Simulation summary

a-InGaZnO$_4$ model prepared by cooling at 270 K/ps, O atom (bonded to 1 In and 2 Ga at 1.81 to 2.15 Å), defect-free, quenched sample 6 by HSE06 on r²SCAN geometries (remark: such values missed their lab check; a learned potential made the glass) -> nuclear quadrupole coupling constant C_Q of ¹⁷O -4.54 MHz